First-principles data

Compound  Case  Method  Remark  Result
6-cation-layer rutile (P42/mnm) SnO$_{2}$(110) slab in vacuum  2×1 cell, bare, doped with 1 Zn for Sn and 1 O vacancy per 43 Å² cell, dopants in the middle layers  r2SCAN+rVV10  not checked against measurements; the k-mesh can miss a band edge  ionisation energy (mean of both faces) 7.76 eV; electron affinity (mean of both faces) 6.58 eV; theoretical band gap (counting any surface states) 1.2 eV
slab model of the orthorhombic Pca21 ZrO$_{2}$ (100) surface (free-standing, 6 cation layers)  polar axis c, 1×2 cell, bare, doped with 1 Zn for Zr and 1 O vacancy per 51 Å² cell, dopants in the middle layers  one-shot HSE06 on r2SCAN+rVV10 orbitals and geometries  not checked against measurements; the doped film is only metastable; the k-mesh can miss a band edge  ionisation energy (face with the higher vacuum level) 8.35 eV; ionisation energy (face with the lower vacuum level) 8.17 eV; electron affinity (face with the higher vacuum level) 3.29 eV; electron affinity (face with the lower vacuum level) 3.11 eV; theoretical band gap (counting any surface states) 5.1 eV
6-cation-layer rutile (P42/mnm) TiO$_{2}$(110) slab in vacuum  2×1 cell, bare, doped with 1 N for O and 1 F for O per 38 Å² cell, dopants in the middle layers  one-shot HSE06 on r2SCAN+rVV10 orbitals and geometries  not checked against measurements; the k-mesh can miss a band edge  ionisation energy (face with the higher vacuum level) 8.17 eV; ionisation energy (face with the lower vacuum level) 8.04 eV
slab model of the orthorhombic Pca21 HfO$_{2}$ (111) surface (free-standing, 6 cation layers)  polar axis c, with 1 × (OH⁻ added on the positive face and H⁺ added on the negative face), doped with 2 N for O and 1 O vacancy per 45 Å² cell, dopants in the outermost cation layer at the polarization's negative face  r2SCAN+rVV10  not checked against measurements; includes a lasting rearrangement of the host; sensitive to the arrangement of H; the k-mesh can miss a band edge  ionisation energy (polarization's positive face) 6.31 eV; ionisation energy (polarization's negative face) 6.08 eV; electron affinity (polarization's positive face) 2.19 eV; electron affinity (polarization's negative face) 1.97 eV; theoretical band gap (counting any surface states) 4.1 eV